| compound | space group | case | functional | remark | result |
|---|---|---|---|---|---|
| a single Ru adatom on two layers of pseudomorphic Ru on Rh(111) | - | - | transition-state theory on r2SCAN+rVV10 with PBEsol's prefactor | not checked against measurements; the slab's magnetism may be an artefact; the added element's arrangement is assumed | rate per path of hopping in the easiest direction (25 °C) 5100 s⁻¹; rate per path of hopping in the easiest direction (100 °C) 300000 s⁻¹; rate per path of hopping in the easiest direction (250 °C) 3.2e+07 s⁻¹; rate per path of hopping in the easiest direction (400 °C) 4.2e+08 s⁻¹ |
| Al5Mo | R-3c | Mo on Al's site paired with interstitial Al, lowest such form found | r²SCAN | - | relaxation volume (192-site supercell) 25.2 Å³ |
| isolated Cu adatom on a pseudomorphic Pd monolayer on Ru(0001) | - | - | transition-state theory on PBEsol with r2SCAN+rVV10's prefactor | not checked against measurements; the added element's arrangement is assumed; only a scale, as the barrier is under 3 kT | rate per path of hopping in the easiest direction (250 °C) 2.1e+11 s⁻¹; rate per path of hopping in the easiest direction (400 °C) 3.5e+11 s⁻¹ |
| 4H-SiC | - | nearest-neighbor C_{Si}–Cl_{C} pair, 4H, q = +1, C site (4 × Si at 1.88–1.90 Å) + Si site (4 × C at 1.88–1.89 Å) | r²SCAN | - | Bader charge of C (one atom 1.3 Å from the defect's centre) -0.31 e; Bader charge of C (mean over 3 atoms 2.0 Å from the defect's centre) -2.05 e; Bader charge of Si (mean over 3 atoms 3.0 Å from the defect's centre) 2.72 e; Bader charge of C (mean over 2 atoms 3.4 Å from the defect's centre) -2.73 e; Bader charge of Si (mean over 3 atoms 3.5 Å from the defect's centre) 2.74 e; Bader charge of C (mean over 3 atoms 4.1 Å from the defect's centre) -2.75 e |
| Hf-doped wurtzite GaN with Hf on 18.8% of cation sites and charge-compensating vacancies on 6.25% of cation sites | - | unstressed single-domain crystal, disorder represented by a single Ga₃₆Hf₉N₄₈ quasirandom cell | LDA | the same calculation in r2SCAN+rVV10 missed its lab check; functionals disagree widely | piezoelectric constant d33 11.4 pm/V; piezoelectric constant d33,f of a clamped film (along c) 6.97 pm/V |
| low-density a-InGaZnO₄ (ρ = 5.24 g/cm³) | - | O atom (bonded to 2 In, 1 Ga and 1 Zn; 3.09 Å from the defect) at an O vacancy holding one H (charge -1; as H on metal; the missing O was bonded to 2 In and 1 Ga; nearest metals In at 1.6 Å, In at 2.0 Å, In at 2.9 Å, In at 3.5 Å and Ga at 3.5 Å) | r²SCAN | such values missed their lab check; a learned potential made the glass; metals trap two of the electrons, and in HSE06 such forms are almost never as stable as charge +1 | quadrupole coupling C_Q of ¹⁷O 1.86 MHz; field-gradient asymmetry η 0.52 |
| As substituting for Si at the Σ7 (321)[-111] symmetric tilt grain boundary in diamond-cubic Si | - | q = 0, 1 solute atom per 1.66 nm² | r²SCAN | not checked against measurements; a carrier is delocalized, so it depends on the cell's size | segregation energy from a substitutional site in bulk Si (negative if bound) (most stable site) -0.46 eV |
| hydroxylated α-cristobalite SiO₂(101) (single silanols, 4.9 OH/nm²) | - | C atom (in C4H10AlO; bonded to 3 H and C; one of 2 alike) of the adsorbed product of the step O-H* + AlMe2(OiPr) → O-AlMe(OiPr)* + CH4, surface concentration Γ = 0.61 nm⁻² | r2SCAN+rVV10 | the product may have lower forms | bond length C-H 1.09 Å; bond length C-C 1.52 Å; height above the adsorbate-free surface's top heavy atom 1.4 Å |
| Hf2Ga3 | Fdd2 | r2SCAN structure, axes c < a < b | LAK + Boltzmann transport with a constant mean free path | the same calculation in r2SCAN missed its lab check | apparent carrier density from the size of the mean Hall coefficient at 295 K 1.52 ×10²² cm⁻³; Hall mobility at 295 K per nm of mean free path 2.22 cm²/(V s) |
| hafnon (HfSiO₄) | - | point defect B_{Si}, charge +1, spin 1, about C2v symmetry, nucleus: O with 1 B at 1.55 Å and 2 Hf at 2.32 to 2.46 Å, with the most spin, mean of 2 alike | r2SCAN on HSE06 geometries | a lower, rearranged state exists | quadrupole coupling eQVzz/h of ¹⁷O -11.3 MHz; net spin on the atom (in its Voronoi cell) 0.753 electrons |
| amorphous Al2O3 with 7.2 OH per nm² | - | reaction [C6H6N]* + Ru(tmm)(CO)3 → [C6H6N]Ru(tmm)(CO)2* + CO (Ru(tmm)(CO)3 = tricarbonyl(trimethylenemethane)ruthenium) at a full inhibitor layer of aniline (bound by aniline + OH* → C6H6N* + H2O; 4.5 per nm²), less one molecule per cell,, 1.11 nm² cell, gas at 10 Pa | transition-state theory on r2SCAN+rVV10 | not checked against measurements; an unconfirmed saddle; one patch of a glass that a learned potential made; the slab has a lower form; with estimated vibrations | log10 of the net rate per site in s⁻¹, ignoring competing reactions (150 °C) -16.8; log10 of the net rate per site in s⁻¹, ignoring competing reactions (250 °C) -13.9; log10 of the net rate per site in s⁻¹, ignoring competing reactions (350 °C) -12.0 |
| the aqueous equilibrium HBr ⇌ Br⁻ + H⁺ | - | - | r2SCAN-D4/SMD//B3LYP-D4 with 12 explicit outer waters | the method's mean absolute error on like measurements is 2.0 log units; a species often fell apart among outer waters | pKa at 25 °C -14.2 |
| freestanding HfO₂ membrane with (001) faces and 4 cation layers, derived from the polar oIII polymorph (Pca2_1) | - | polarization along c, H₂O adsorbed on both sides, 2 per side per 26 Å² surface cell | r2SCAN+rVV10 | not checked against measurements; it may have no barrier to the lower form; only metastable | spacing between cation layers 1 and 2 (counted from the polarization's positive face) 2.575 Å; spacing between cation layers 2 and 3 (counted from the polarization's positive face) 2.527 Å; spacing between cation layers 3 and 4 (counted from the polarization's positive face) 2.702 Å |
| single Ga atom on freestanding pristine monolayer 1H-TaS₂ | - | adatom at its adsorption site, supercell with 48 sheet atoms | rev-vdW-DF2 | - | work function (on the atom's side) 5.59 eV |
| N adatom on clean Ni(111) | - | at an adsorbate coverage of 1.20 per square nanometre | r2SCAN+rVV10 | - | net Bader charge on the adsorbate -0.85 e; work function change on adsorption 0.18 eV; magnitude of the adsorbate's Hirshfeld spin moment 0.00 μB |
| interstitial O₂ in amorphous InGaZnO_x (In:Ga:Zn = 3:1:1) | - | void-adjacent site where it sits as triplet O₂ in charge state 0, neither O bonded to a metal | HSE06 (relaxed in HSE06) | a learned potential made the glass; not checked against measurements, and a related check on crystals missed; one site in one model | effective correlation energy U 0.51 eV |
| ZrSi₂ | Cmcm, #63 | random vacancies on the Si sublattice, concentration 9% on the silicon sublattice, 5.9 per 100 sites overall | GGA-PBEsol | - | typical distance from Zr to the nearest Zr 3.50 Å; typical distance from Zr to the nearest Si 2.67 Å; typical distance from Si to the nearest Si 2.46 Å |
| ZrO₂ in the tetragonal P42/nmc structure with Fe replacing 12.5% of the cations, charge-balanced by vacancies on 3.12% of the O sites | - | cell and ions relaxed to zero stress, single Zr₂₈Fe₄O₆₂ SQS cell | r2SCAN+rVV10 | the tetragonal cell is distorted, and is tetragonal only on average | mean Bader charge of Fe 1.84 e; mean Bader charge of Zr 2.69 e; mean Bader charge of O -1.33 e |
| amorphous Si₃N₄ with 4.3 NH₂ and 4.3 NH per 100 Å² of surface | - | reaction RuO4 → RuO4* (in which the surface's Si-N bond parts) at a full inhibitor layer of CF3COOH (bound by CF3COOH + NH2* → C2O2F3* + NH3; 3.4 per nm²), A = 1.16 nm², P = 10 Pa | transition-state theory on HSE06-D3(BJ)//r2SCAN+rVV10 | not checked against measurements; from a constrained structure, not a true saddle; its edge-sharing tetrahedra may be unusually reactive; one patch of a glass that a learned potential made; the slab has a lower form; with estimated vibrations | Arrhenius activation energy of the reaction from the adsorbed state (250 °C) 3.08 eV; log10 of the rate constant of the reaction from the adsorbed state in s⁻¹ (250 °C) -17.4; log10 of the reaction probability per collision (250 °C) -29.0 |
| gas-phase reaction GeF₂(NH₂)⁻ → GeF₂ + NH₂⁻ | - | - | ωB97M-V//ωB97X-D3(BJ) | not checked against measurements | dissociation energy at 0 K 3.46 eV |
| reaction Ir(EtCp)(chd)* → Ir(cyclo[C(CHCH3)CHCHCHCH])(chd)* + H* on Ir(211) | - | chd: 1,3-cyclohexadiene | optB88-vdW//rev-vdW-DF2 | the same calculation in rev-vdW-DF2 missed its lab check; the saddle is mainly another motion than the bond's breaking | activation barrier from the adsorbed reactant 0.37 eV; energy of the transition state relative to the gas-phase reactant -4.47 eV |
| the reaction cyclo[C(C)CHCHCHCH]* → CHCHCHCHCC* on Mo(110) | - | - | r2SCAN+rVV10//rev-vdW-DF2 | not checked against measurements | reaction energy (each species adsorbed separately) -0.65 eV |
| W(110) (clean surface) | - | MoO2Cl2 adsorbed on a full inhibitor layer of aniline (bound by aniline → C6H6N* + ½ H2; 2.0 per nm²), slab cell with a surface area of 1.48 nm² | r2SCAN+rVV10 | - | shortest distance from the molecule's O to the surface's W 2.02 Å; shortest distance from the molecule's Mo to the surface's W 2.61 Å; height of the precursor's Mo above the undisturbed layer's top heavy atom -0.1 Å; net Bader charge of the adsorbed molecule -1.93 e |
| gas-phase dissociative electron attachment e⁻ + GeMe2(NMe2) → GeMe2⁻ + NMe2 | - | - | ωB97M-V//ωB97X-D3(BJ) | not checked against measurements | thermochemical threshold energy at 0 K 1.48 eV |
| reaction H₂O + Ge(OH)₃(NHGe(OH)₃) → Ge(OH)₃(NH₂) + Ge(OH)₄ in aqueous solution | - | pure water as a continuum only, non-dissociated solutes at 1 mol/L | LC-ωPBE-D3(BJ)/SMD//B3LYP-D4 | checked against only a few measurements | Gibbs energy of reaction at 25 °C -19.3 kJ/mol |
| N_O defect in a-In-Ga-Zn-O with a cation ratio of In:Ga:Zn = 2:2:1 | - | in place of an O atom that had two Ga neighbors at 1.86 and 1.92 Å and one In neighbor at 2.17 Å | r²SCAN | a learned potential made the glass; not checked against measurements, and a related check on crystals missed; the RPA puts such levels lower in energy; one site in one model | transition level below conduction band (+1/-1) 0.92 eV |
| dissociative electron ionisation of isolated W(CO)₃(PH₃) (products: W(CO)₂(PH₃), CO⁺, 2 e⁻) | - | - | PBE0-D3(BJ)//ωB97X-D3(BJ) | not checked against measurements | thermochemical threshold energy at 0 K 16.51 eV |
| gas-phase dissociative electron attachment e⁻ + HfF3(NMe2) → HfF2(NMe2) + F⁻ | - | - | B2GP-PLYP-D3(BJ)//ωB97X-D3(BJ) | not checked against measurements | thermochemical threshold energy at 0 K 3.52 eV |
| AlN with 41.7% cation-site Sc doping in the layered-hexagonal (h-BN-type) phase, layers held planar | - | +3% biaxial strain relative to the wurtzite phase's (0001) plane, one Al₂₈Sc₂₀N₄₈ SQS cell | r²SCAN | not checked against measurements | energy relative to the wurtzite film 41.9 meV per formula unit |
| wurtzite-type AlN with erbium substituted on 33.3% of the cation sites | - | cell and ions relaxed to zero stress, single Al₃₂Er₁₆N₄₈ SQS cell | LDA | - | static permittivity perpendicular to c (at fixed strain) 10.14; static permittivity along c (at fixed strain) 13.28 |
| Cu | Fm3̄m, #225 | interstitial boron atom paired with a substitutional phosphorus atom on the copper site, 108-atom host supercell | PBEsol on rescaled r2SCAN geometries | not checked against measurements; the lone B has another site of nearly the same energy; only an order of magnitude, with no vibrational entropy | log10 of the equilibrium pairing constant (the pairs' concentration over the product of the lone atoms', all per host atom, in dilute solution at 100 °C) 6.2; log10 of the equilibrium pairing constant (the pairs' concentration over the product of the lone atoms', all per host atom, in dilute solution at 400 °C) 3.8 |
| Al | Fm-3m | free-standing 1.2 nm thick (100) film, 6 atomic layers, 300 K, current along [001] | PBEsol on rescaled r2SCAN geometries | not checked against measurements | ballistic conductance per width (Fermi level shifted by -0.2 eV) 21.2 G₀/nm; ballistic conductance per width (Fermi level shifted by -0.1 eV) 22.2 G₀/nm; ballistic conductance per width (Fermi level shifted by +0.1 eV) 23.5 G₀/nm; ballistic conductance per width (Fermi level shifted by +0.2 eV) 23.9 G₀/nm |